Simulation summary

Compound	Symmetry	Case	Theory	Remark	Result
NaMn₃O₆	C2/m	F replacing O (F_O) (site 1 of 2), sublattice concentration 1/18	r2SCAN	doubtful: the cells may differ in a second way, such as a distortion that only some of them made, so their differences needn't come from the stated change	net spin moment of the cell 29 μB; largest spin moment on one atom 3.443 μB
KTi₂F₇	Cmmm	neutral Ti self-interstitial (Tiᵢ), periodic cell with 30 atoms	r2SCAN	doubtful	net spin moment of the cell 10 μB
K₂NaAlP₂	Ibam	Ba replacing K (Ba_K), sublattice concentration 1/8	r2SCAN+rVV10	doubtful: the moment doesn't fit the electron count, so bands are partly filled on this k-mesh	net spin moment of the cell 0.778 μB; largest spin moment on one atom 0.117 μB
copper(III) oxide	Fdd2	Zn replacing Cu (Zn_Cu), sublattice concentration 1/12	r2SCAN	-	net spin moment of the cell 1 μB; largest spin moment on one atom 0.565 μB
RaCuB₂O₅	C2	Fe replacing Cu (Fe_Cu), sublattice concentration 1/6	r2SCAN+rVV10	-	net spin moment of the cell 9 μB; largest spin moment on one atom 3.529 μB
Ga₂Se₂Te	I4₁md	Sb replacing Te (Sb_Te), sublattice concentration 1/6	LDA	-	net spin moment of the cell 1 μB; largest spin moment on one atom 0.833 μB
La2YLu3O9	P3m1	Sr substituting for Lu (site 2 of 3), 1 in 9	r2SCAN+D3(BJ)	-	net spin moment of the cell 1 μB; largest spin moment on one atom 0.175 μB
calcium stannate	R-3	Ga replacing Sn (Ga_Sn), x_Ga = 25%	SCAN+rVV10	-	net spin moment of the cell 0.999 μB; largest spin moment on one atom 0.161 μB